Calculated properties

DFT-HSE06 gives Be₂Hg₃SSe₄ [R3m] a calculated minimum direct energy gap of 0.732 eV.